Simulation summary

amorphous TiO₂ film surface with an areal OH density of 4.1/nm², tricarbonyl(trimethylenemethane)ruthenium adsorbed on a full inhibitor layer of aniline (bound by aniline + OH* → C6H6N* + H2O; 2.7 per nm²), 1.46 nm² periodic slab model; transition-state theory on rev-vdW-DF2//r2SCAN+rVV10 (remark: not checked against measurements; one patch of a glass that a learned potential made; with estimated vibrations); Arrhenius activation energy of molecular desorption at 250 °C 0.68 eV; log10 k_des (k_des in s⁻¹) for desorption of the intact molecule at 150 °C 9.4; log10 k_des (k_des in s⁻¹) for desorption of the intact molecule at 250 °C 11.0; log10 k_des (k_des in s⁻¹) for desorption of the intact molecule at 350 °C 12.0
reaction Mo(PhMe)2(g) + 3 (CH3)3CNH2(g) → Mo(s) + 3 CH3C(CH2)CH3(g) + 3 CH3CN(g) + 4 C2H4(g); rev-vdW-DF2 (remark: this method missed its lab check, putting depositions too far uphill); ΔE_rxn (electronic) 6.60 eV; free energy change of the reaction at 200 °C, 1 bar of each gas 0.74 eV; free energy change of the reaction at 300 °C, 1 bar of each gas -0.34 eV; free energy change of the reaction at 400 °C, 1 bar of each gas -1.41 eV
bare TiN(100) surface, reaction RuCp2 → C10H9Ru* + H* (by C-H scission, with the H going to the surface's N; RuCp2 = bis(cyclopentadienyl)ruthenium), cell footprint 1.16 nm², gas pressure set to 10 Pa; transition-state theory on rev-vdW-DF2//r2SCAN+rVV10 (remark: this method missed its lab check on sticking probabilities; with estimated vibrations); log10 of the rate constant from the adsorbed state in s⁻¹ at 250 °C 4.0
nickel monosilicide (NiSi) [Pnma, No. 62], N at a vacancy trap on the Si sublattice, N with 2 Si and 2 Ni neighbors, one Ni leaving its site to form the antisite Ni_Si; r2SCAN (remark: not checked against measurements); ZPE-uncorrected E_bind(N_i–vacancy) with attraction taken as positive 0.68 eV; ZPE-corrected binding energy of interstitial nitrogen to the vacancy (positive for attraction) 0.67 eV
amorphous In-Ga-O with In:Ga = 1:1, In atom (neighbours O at 2.05, 2.05, 2.12, 2.19 and 2.20 Å; nearest metal Ga at 3.13 Å; 2.35 Å from the defect) at an O vacancy (charge +1; the missing O was bonded to 1 In and 2 Ga; nearest metals Ga at 1.8 Å, Ga at 1.9 Å, In at 2.3 Å, In at 3.5 Å and Ga at 3.6 Å); HSE06 on r2SCAN geometries (remark: not checked against measurements; a learned potential made the glass; this method's Ga and In couplings were 30 to 70% too small in two measured radicals; the isotropic part lacks core polarization; this form is never the stable one in HSE06); isotropic part of the ¹¹⁵In hyperfine tensor -20.0 MHz; ¹¹⁵In hyperfine interaction along the principal axis of weakest coupling -13.1 MHz; principal value of A(¹¹⁵In) with the second-largest magnitude -23.0 MHz; largest-magnitude principal value of the ¹¹⁵In hyperfine tensor -23.9 MHz
indium monophosphide (InP) [F4̄3m, No. 216], (111) biaxial tension, equal in-plane strains, zero out-of-plane normal stress; PBEsol; average in-plane true stress at 12% biaxial strain 10.4 GPa; average in-plane true stress at 14% biaxial strain 11.0 GPa; average in-plane true stress at 16% biaxial strain 11.4 GPa; average in-plane true stress at 18% biaxial strain 11.7 GPa; average in-plane true stress at 20% biaxial strain 11.8 GPa; average in-plane true stress at 22% biaxial strain 11.7 GPa
dissociation step CH₂NH(a) → CH₂(a) + NH(a) on the Si-terminated C49-TiSi₂(021) slab (bulk cell with a < c < b); harmonic transition-state theory on optB88-vdW//rev-vdW-DF2 (remark: the same calculation in rev-vdW-DF2 missed its lab check on barriers); lg(k_rev/s⁻¹) at 300 °C, site-normalised, unit coverages -1.2; log10 of the reactive sticking probability at 300 °C 0.0
Si(110):H with a single H on every topmost Si atom, F atom (bonded to Si of the surface; one of 2 alike) of reacted XeF2 (split into Xe (with no bond to the surface) and 2 × F (on Si)), areal coverage of 0.80 per square nanometer; r2SCAN ΔSCF on r2SCAN+rVV10 geometries (remark: not checked against measurements; other products may be lower); F 1s BE shift (reference: F attached to Xe in XeF₂ vapor) -1.28 eV; initial-state term of ΔEB(F 1s) relative to F attached to Xe in XeF₂ gas -0.01 eV; final-state component ΔE_final of the F 1s shift from F bonded to Xe in XeF₂ gas -1.27 eV